1. Ni₅Pt (P6̄m2), +1.5% biaxial strain in the (0001) plane, other dimensions held: hybrid DFT (HSE06) (remark: doubtful) energy relative to the unstrained cell 4.705 meV/atom, mean in-plane stress, positive in tension 5.945 GPa